DFT results

With r²SCAN, we obtain for a Zn atom (bonded to 4 O; 3.18 Å from the defect) at an O vacancy holding one H (charge +1; as H on metal; the missing O was bonded to 1 In, 1 Ga and 1 Zn; nearest metals Ga at 1.7 Å, In at 2.0 Å, Zn at 3.2 Å, Ga at 3.2 Å and In at 3.7 Å) in amorphous oxide with a metal composition of In:Ga:Zn = 3:2:1 (remark: such values missed their lab check; a learned potential made the glass; includes a lasting rearrangement of the glass) a QCC C_Q for Zn-67 of 24.4 MHz and a quadrupole asymmetry parameter η of 0.68. Calculations on a Zn atom (bonded to 3 O; to 4 O without the defect; 1.77 Å from the defect) at an O vacancy (charge 0; the missing O was bonded to 4 Zn; nearest metals Zn at 1.6 Å, Zn at 1.8 Å, Zn at 1.9 Å, Zn at 2.1 Å and Zn at 3.5 Å) in amorphous In-Zn-O with In:Zn = 1:3 with r²SCAN (remark: such values missed their lab check; a learned potential made the glass) yield a QCC C_Q for Zn-67 of 13.2 MHz and a quadrupole asymmetry parameter η of 0.56. Calculations on a Zn atom (bonded to 4 O; 3.66 Å from the defect) at an O vacancy holding one H (charge -1; as H on metal; the missing O was bonded to 3 In and 1 Zn; nearest metals In at 2.1 Å, In at 2.1 Å, Zn at 2.2 Å, In at 2.6 Å and Zn at 3.7 Å) in amorphous oxide with a metal composition of In:Ga:Zn = 10:1:1 with r²SCAN (remark: such values missed their lab check; a learned potential made the glass; it may ionize in a larger cell; metals trap two of the electrons, and in HSE06 such forms are almost never as stable as charge +1) yield a QCC C_Q for Zn-67 of 21.0 MHz and a quadrupole asymmetry parameter η of 0.68. With HSE06 on r2SCAN geometries, we obtain for a Zn atom (bonded to 4 O; to 5 O without the defect; 3.65 Å from the defect) at an O vacancy holding two H (charge 0; as two H on metals; the missing O was bonded to 1 Ga and 3 Zn; nearest metals Ga at 1.8 Å, Zn at 2.0 Å, Zn at 2.7 Å, Zn at 2.8 Å and Zn at 3.1 Å) in amorphous Ga-Zn-O with Ga:Zn = 1:5 (remark: such values missed their lab check; a learned potential made the glass) a QCC C_Q for Zn-67 of 13.1 MHz. Calculations on a Zn atom (bonded to 4 O; to 5 O without the defect; 3.64 Å from the defect) at an O vacancy holding one H (charge -1; as H on metal; the missing O was bonded to 1 In, 1 Ga and 1 Zn; nearest metals Zn at 1.5 Å, Ga at 1.8 Å, In at 2.0 Å, Ga at 2.7 Å and Zn at 3.5 Å) in amorphous oxide with a metal composition of In:Ga:Zn = 2:1:1 with LAK on r2SCAN geometries (remark: such values missed their lab check; a learned potential made the glass; the structure isn't a minimum in HSE06; it may ionize in a larger cell; metals trap two of the electrons, and in HSE06 such forms are almost never as stable as charge +1) yield a QCC C_Q for Zn-67 of -25.5 MHz. With r²SCAN, we obtain for a Zn atom (neighbours O at 1.93, 1.96 and 2.00 Å; H at 1.65 Å; nearest metal Ga at 2.81 Å; 1.65 Å from the defect) at interstitial H (charge -1; as H on metal; nearest metals Zn at 1.7 Å, Ga at 1.7 Å, Ga at 2.8 Å, Ga at 3.0 Å and Ga at 3.4 Å) in amorphous Ga-Zn-O with Ga:Zn = 2:1 (remark: such values missed their lab check; a learned potential made the glass; usually not the lowest form at this charge) a QCC C_Q for Zn-67 of 12.0 MHz and a quadrupole asymmetry parameter η of 0.77. With LAK on r2SCAN geometries, we obtain for a Zn atom (bonded to 3 O; to 4 O without the defect; 1.78 Å from the defect) at an O vacancy holding one H (charge -1; as H on metal; the missing O was bonded to 2 In and 2 Zn; nearest metals Zn at 1.8 Å, In at 1.9 Å, In at 1.9 Å, Zn at 2.5 Å and Zn at 3.1 Å) in amorphous oxide with a metal composition of In:Ga:Zn = 5:1:6 (remark: such values missed their lab check; a learned potential made the glass; the structure isn't a minimum in HSE06; metals trap two of the electrons, and in HSE06 such forms are almost never as stable as charge +1) a QCC C_Q for Zn-67 of -9.7 MHz. With HSE06 on r2SCAN geometries, we obtain for a Zn atom (neighbours O at 2.01, 2.08, 2.11, 2.13, 2.18 and 2.43 Å; nearest metal Ga at 2.77 Å; 3.75 Å from the defect) at an O vacancy (charge +2; the missing O was bonded to 3 In; nearest metals In at 2.5 Å, In at 2.6 Å, In at 3.0 Å, Zn at 3.2 Å and Zn at 3.4 Å) in amorphous oxide with a metal composition of In:Ga:Zn = 3:1:2 (remark: such values missed their lab check; a learned potential made the glass) a QCC C_Q for Zn-67 of 14.6 MHz and a quadrupole asymmetry parameter η of 0.65. With HSE06 on r2SCAN geometries, we obtain for a Zn atom (bonded to 4 O; 3.31 Å from the defect) at an O vacancy with one H 3.4 Å away (charge -1; as H on metal; the missing O was bonded to 1 Ga and 3 Zn; the metals nearest to the vacant site are Zn at 1.5 Å, Ga at 1.6 Å, Zn at 2.8 Å, Zn at 3.3 Å and Zn at 3.4 Å) in amorphous oxide with a metal composition of In:Ga:Zn = 1:1:2 (remark: such values missed their lab check; a learned potential made the glass; metals trap two of the electrons, and in HSE06 such forms are almost never as stable as charge +1) a QCC C_Q for Zn-67 of 23.4 MHz. With HSE06 on r2SCAN geometries, we obtain for a Zn atom (bonded to 4 O; 3.71 Å from the defect) at interstitial H (charge -1; as H on metal; nearest metals Zn at 1.7 Å, Zn at 1.7 Å, Zn at 1.7 Å, Zn at 3.3 Å and Zn at 3.4 Å) in amorphous In-Zn-O with In:Zn = 1:5 (remark: such values missed their lab check; a learned potential made the glass; usually not the lowest form at this charge) a QCC C_Q for Zn-67 of -16.5 MHz. With LAK on r2SCAN geometries, we obtain for a Zn atom (bonded to 4 O; 2.31 Å from the defect) at an O vacancy holding one H (charge -1; as H on metal; the missing O was bonded to 2 In and 1 Ga; nearest metals Ga at 1.6 Å, In at 1.6 Å, In at 2.8 Å, Ga at 3.2 Å and Zn at 3.5 Å) in amorphous oxide with a metal composition of In:Ga:Zn = 2:1:2 (remark: such values missed their lab check; a learned potential made the glass; it may ionize in a larger cell; metals trap two of the electrons, and in HSE06 such forms are almost never as stable as charge +1) a QCC C_Q for Zn-67 of -12.8 MHz. With LAK on r2SCAN geometries, we obtain for a Zn atom (bonded to 4 O and 1 H; to 5 O without the defect; 1.73 Å from the defect) at interstitial H (charge -1; as H on metal; nearest metals Zn at 1.7 Å, Zn at 1.7 Å, Ga at 2.6 Å, Ga at 3.0 Å and Zn at 3.4 Å) in amorphous Ga-Zn-O with Ga:Zn = 1:1 (remark: such values missed their lab check; a learned potential made the glass; the structure isn't a minimum in HSE06; usually not the lowest form at this charge) a QCC C_Q for Zn-67 of 22.8 MHz. Calculations on a Zn atom (bonded to 6 O; to 5 O without the defect; 3.15 Å from the defect) at an O vacancy with one H 3.6 Å away (charge -1; as H on metal; the missing O was bonded to 2 In and 1 Zn; the metals nearest to the vacant site are In at 1.6 Å, In at 2.1 Å, In at 2.2 Å, Zn at 2.6 Å and Zn at 3.1 Å) in amorphous oxide with a metal composition of In:Ga:Zn = 3:1:1 with LAK on r2SCAN geometries (remark: such values missed their lab check; a learned potential made the glass; it may ionize in a larger cell; metals trap two of the electrons, and in HSE06 such forms are almost never as stable as charge +1) yield a QCC C_Q for Zn-67 of -12.2 MHz. Calculations on a Zn atom (bonded to 4 O; 3.96 Å from the defect) at an O vacancy with one H 2.9 Å away (charge -1; as H on metal; the missing O was bonded to 3 In; the metals nearest to the vacant site are In at 1.9 Å, In at 1.9 Å, In at 2.0 Å, Zn at 2.9 Å and Ga at 3.5 Å) in a-InGaZnO$_4$ (cooling rate 3 K/ps) with r²SCAN (remark: such values missed their lab check; a learned potential made the glass; metals trap two of the electrons, and in HSE06 such forms are almost never as stable as charge +1; includes a lasting rearrangement of the glass) yield a QCC C_Q for Zn-67 of 20.0 MHz and a quadrupole asymmetry parameter η of 0.79. Calculations on a Zn atom (bonded to 3 O; to 4 O without the defect; 1.85 Å from the defect) at an O vacancy (charge +2; the missing O was bonded to 3 Zn; nearest metals Zn at 1.8 Å, Zn at 1.9 Å, Ga at 3.0 Å, Ga at 3.1 Å and Ga at 3.2 Å) in amorphous Ga-Zn oxide (Ga:Zn = 1:2) with r²SCAN (remark: such values missed their lab check; a learned potential made the glass; includes a lasting rearrangement of the glass) yield a QCC C_Q for Zn-67 of 46.5 MHz and a quadrupole asymmetry parameter η of 0.34. With LAK on r2SCAN geometries, we obtain for a Zn atom (bonded to 5 O at 1.93 to 2.30 Å) in amorphous In-Ga-Zn oxide (In:Ga:Zn = 1:2:1) (defect-free, quenched sample 7) (remark: such values missed their lab check; a learned potential made the glass) a QCC C_Q for Zn-67 of 21.2 MHz. Calculations on a Zn atom (bonded to 4 O; 3.13 Å from the defect) at an O vacancy holding one H (charge -1; as H on metal; the missing O was bonded to 1 Ga and 2 Zn; nearest metals Ga at 1.6 Å, Zn at 1.7 Å, Zn at 2.3 Å, Zn at 3.1 Å and Zn at 3.2 Å) in amorphous oxide with a metal composition of In:Ga:Zn = 1:1:4 with HSE06 on r2SCAN geometries (remark: such values missed their lab check; a learned potential made the glass; metals trap two of the electrons, and in HSE06 such forms are almost never as stable as charge +1) yield a QCC C_Q for Zn-67 of 44.5 MHz. Calculations on a Zn atom (bonded to 4 O; 3.60 Å from the defect) at an O vacancy (charge 0; the missing O was bonded to 2 Ga and 1 Zn; nearest metals Ga at 1.0 Å, Ga at 2.0 Å, Zn at 2.4 Å, Zn at 3.1 Å and Zn at 3.6 Å) in amorphous oxide with a metal composition of In:Ga:Zn = 1:3:6 with r²SCAN (remark: such values missed their lab check; a learned potential made the glass; the sign means little, as η is near 1) yield a QCC C_Q for Zn-67 of 16.4 MHz and a quadrupole asymmetry parameter η of 0.94. With HSE06 on r2SCAN geometries, we obtain for a Zn atom (bonded to 4 O; 3.81 Å from the defect) at an O vacancy (charge 0; the missing O was bonded to 2 In, 1 Ga and 1 Zn; nearest metals In at 2.3 Å, In at 2.4 Å, Zn at 2.5 Å, Ga at 3.0 Å and Zn at 3.2 Å) in amorphous oxide with a metal composition of In:Ga:Zn = 2:1:3 (remark: such values missed their lab check; a learned potential made the glass; the sign means little, as η is near 1) a QCC C_Q for Zn-67 of -20.4 MHz. With r2SCAN with semicore states, we obtain for a Zn atom (bonded to 4 O at 1.92 to 1.99 Å) in amorphous In-Zn-O with In:Zn = 2:1 (defect-free, melt-quenched sample 4) (remark: such values missed their lab check; a learned potential made the glass) a QCC C_Q for Zn-67 of -9.0 MHz. Calculations on a Zn atom (bonded to 4 O at 1.92 to 2.01 Å) in amorphous In-Zn oxide (In:Zn = 1:1) (defect-free, quenched sample 6) with r2SCAN with semicore states (remark: such values missed their lab check; a learned potential made the glass) yield a QCC C_Q for Zn-67 of 20.4 MHz. Calculations on a Zn atom (bonded to 5 O; 3.86 Å from the defect) at an O vacancy (charge +2; the missing O was bonded to 3 Ga; nearest metals Ga at 2.0 Å, Ga at 2.2 Å, Ga at 2.2 Å, Ga at 3.1 Å and Ga at 3.6 Å) in amorphous Ga-Zn-O with Ga:Zn = 5:1 with HSE06 on r2SCAN geometries (remark: such values missed their lab check; a learned potential made the glass) yield a QCC C_Q for Zn-67 of -11.8 MHz. With r²SCAN, we obtain for a Zn atom (with a share of the trapped electrons; neighbours O at 2.01, 2.04 and 2.04 Å; nearest metal Zn at 2.45 Å; 1.74 Å from the defect) at an O vacancy holding one H (charge -1; as H on metal; the missing O was bonded to 4 Zn; nearest metals Zn at 1.7 Å, Zn at 1.7 Å, Zn at 1.9 Å, Zn at 2.3 Å and Zn at 3.2 Å) in amorphous In-Zn-O with In:Zn = 1:2 (remark: such values missed their lab check; a learned potential made the glass; it may ionize in a larger cell; metals trap two of the electrons, and in HSE06 such forms are almost never as stable as charge +1) a QCC C_Q for Zn-67 of -11.8 MHz and a quadrupole asymmetry parameter η of 0.39. With r2SCAN with semicore states, we obtain for a Zn atom (bonded to 4 O at 1.86 to 2.08 Å) in amorphous oxide with a metal composition of In:Ga:Zn = 1:3:2 (defect-free, melt-quenched sample 6) (remark: such values missed their lab check; a learned potential made the glass) a QCC C_Q for Zn-67 of -21.8 MHz.